Computed values

PtRh<sub>3</sub>Sr<sub>2</sub>Sb<sub>4</sub> (space group No. 115) by r2SCAN meta-GGA → real dielectric function ε<sub>1</sub>(633 nm) -3.1, ε″(633 nm) 8.9
AlIn<sub>4</sub>La<sub>5</sub> (space group No. 123) by r2SCAN meta-GGA → real dielectric function ε<sub>1</sub>(633 nm) -2.2, ε″(633 nm) 21
Pt<sub>5</sub>Mg<sub>4</sub>Sb<sub>4</sub> (space group No. 160) by r2SCAN meta-GGA → real dielectric function ε<sub>1</sub>(633 nm) -1.1, ε″(633 nm) 11
Ga<sub>9</sub>Pt<sub>2</sub>Er<sub>3</sub> (space group No. 71) by r2SCAN meta-GGA → real dielectric function ε<sub>1</sub>(633 nm) 4.1, ε″(633 nm) 25
La5RuPb3 (space group P63/mcm) by r2SCAN meta-GGA → real dielectric function ε<sub>1</sub>(633 nm) 4.4, ε″(633 nm) 19
Al<sub>4</sub>ZnCu<sub>15</sub> (space group No. 123) by r2SCAN meta-GGA → real dielectric function ε<sub>1</sub>(633 nm) -11, ε″(633 nm) 2.2
Pd<sub>3</sub>RhLa<sub>2</sub>Ge<sub>4</sub> (space group No. 115) by r2SCAN meta-GGA → real dielectric function ε<sub>1</sub>(633 nm) -3.6, ε″(633 nm) 13
AuCCrSc2 (space group P4/mmm) by r2SCAN meta-GGA → real dielectric function ε<sub>1</sub>(633 nm) 1.5, ε″(633 nm) 14